WCa2O5 (space group Pna21, no. 33) by r2SCAN+U => bulk modulus 103 GPa
SnCsTeF (space group P4mm, no. 99) by r2SCAN+rVV10 => density 4.61 g/cm³, energy above competing phases 146 meV/atom, cohesive energy 3.35 eV/atom